DFT results

When a Ba2LaNbO6(010) slab (C2/m, #12) (6.1 Å film) is calculated with GGA-PBEsol, the ionisation energy is 4.66 eV.